First-principles data

At the PBE level, In3ScO6 (space group R32, no. 155) (remark: doubtful: it includes the strain energy of another functional's geometry) shows a total energy with respect to the R3-ordered phase of -0.586 meV per atom. According to revPBE, Ga3ScO6 (space group R32, no. 155) (remark: doubtful: it includes the strain energy of another functional's geometry) has a total energy with respect to the R3-ordered phase of 2.864 meV per atom. At the MACE-MPA-0 (machine-learned potential) level, In3GaO6 (space group R-3, no. 148) (R-3 atomic arrangement with 50% mixed pairs) shows a total energy with respect to the R3-ordered phase of 6.493 meV per atom. According to HSE06, Mg2TiSiO6 (space group R-3) (R-3 order with 0% unlike pairs) (remark: doubtful: it includes the strain energy of another functional's geometry) has a total energy with respect to the R3-ordered phase of 3.726 meV per atom. According to PBE, Al3GaO6 (space group R32, no. 155) (R32 atomic arrangement with 39% mixed pairs) has a total energy with respect to the R3-ordered phase of 7.555 meV per atom. According to GFN1-xTB (tight binding), InGa3O6 (space group R-3, no. 148) (R-3 atomic arrangement with 12% mixed pairs) has a total energy with respect to the R3-ordered phase of 22.76 meV per atom. According to HSE06, Li2SbAsO6 (space group R-3, no. 148) (R-3 atomic arrangement with 100% mixed pairs) (remark: doubtful: it includes the strain energy of another functional's geometry) has a total energy with respect to the R3-ordered phase of 0.087 meV per atom. According to PBEsol, Li2NbTaO6 (space group R-3, no. 148) (R-3 atomic arrangement with 0% mixed pairs) (remark: doubtful: it includes the strain energy of another functional's geometry) has a total energy with respect to the R3-ordered phase of -1.301 meV per atom. At the LDA level, Sc3GaO6 (space group R32, no. 155) (R32 atomic arrangement with 38% mixed pairs) shows a total energy with respect to the R3-ordered phase of 0.571 meV per atom.